SnPbSeTe (space group P4/mmm, No. 123), +1.5% uniaxial strain along [001]
functional: r2SCAN
energy relative to the unstrained cell: 2.409 meV/atom
uniaxial stress, positive in tension: 1.636 GPa

In3GaP4 (space group R3m), +2% uniaxial strain along [0001], other dimensions held
functional: GFN1-xTB (tight binding)
energy relative to the unstrained cell: 3.957 meV/atom
uniaxial stress, positive in tension: 2.450 GPa

Hf2ZrTiO8 (space group Pm, No. 6), +1.5% biaxial strain in the (001) plane
functional: PBEsol
energy relative to the unstrained cell: 2.514 meV/atom
mean in-plane stress, positive in tension: 2.609 GPa

Mg3ZnO4 (space group Pm-3m, No. 221), -1.2% uniaxial strain along [111]
functional: LDA+U
energy relative to the unstrained cell: 1.468 meV/atom
uniaxial stress, positive in tension: -3.840 GPa

InAl2As3 (space group P3m1, No. 156), +1.6% uniaxial strain along [0001]
functional: SevenNet-l3i5 (machine-learned potential)
energy relative to the unstrained cell: 1.793 meV/atom
uniaxial stress, positive in tension: 1.397 GPa

Tl2CO3 (thallous carbonate) (space group C2/m, No. 12), +4.5% biaxial strain in the (010) plane
functional: r2SCAN
energy relative to the unstrained cell: 7.582 meV/atom
mean in-plane stress, positive in tension: 1.603 GPa

SnGeO4, 2D sheet, +0.8% uniaxial strain along a shortest lattice vector
functional: PBEsol
energy relative to the unstrained cell: 0.633 meV/atom
uniaxial stress, positive in tension: 1.071 N/m

Ta5Nb2Ru7 (space group P4/mmm), +3% biaxial strain in the (001) plane
functional: PBEsol
remark: doubtful
energy relative to the unstrained cell: 24.25 meV/atom

Ir2RhNiAl4 (space group P4mm, No. 99), +1.5% biaxial strain in the (001) plane
functional: SevenNet-0 (machine-learned potential)
energy relative to the unstrained cell: 3.472 meV/atom
mean in-plane stress, positive in tension: 2.939 GPa

Nb2O5 (niobia) (space group Cmmm, No. 65), -0.8% uniaxial strain along [100]
functional: PBE
energy relative to the unstrained cell: 0.614 meV/atom
uniaxial stress, positive in tension: -1.750 GPa

MnFe4Co2 (space group Fmm2, No. 42), +1.6% biaxial strain in the (001) plane
functional: MEAM (force field)
energy relative to the unstrained cell: 5.923 meV/atom
mean in-plane stress, positive in tension: 4.935 GPa

Al6SiGe (space group P-6m2), +3% uniaxial strain along [1-100]
functional: PET-OMAD-S (machine-learned potential)
energy relative to the unstrained cell: 2.333 meV/atom
uniaxial stress, positive in tension: 1.565 GPa

Cd2SSe (space group P3m1, No. 156), -3.6% biaxial strain in the (0001) plane
functional: PBE+D3(BJ)
energy relative to the unstrained cell: 20.67 meV/atom
mean in-plane stress, positive in tension: -3.112 GPa

Mg2ZnO3 (space group I4/mmm, No. 139), +1.6% biaxial strain in the (001) plane, other dimensions held
functional: rigid-ion Morse (force field)
energy relative to the unstrained cell: 5.731 meV/atom
mean in-plane stress, positive in tension: 5.817 GPa

wurtzite AlAs (space group P63mc), -3% biaxial strain in the (0001) plane
functional: rev-vdW-DF2
energy relative to the unstrained cell: 21.98 meV/atom
mean in-plane stress, positive in tension: -5.224 GPa

α-CaAlF5 (space group C2/c), +1.5% shear strain between [001] and [010]
functional: PBE+D3(BJ)
energy relative to the unstrained cell: 0.537 meV/atom
shear stress: 0.851 GPa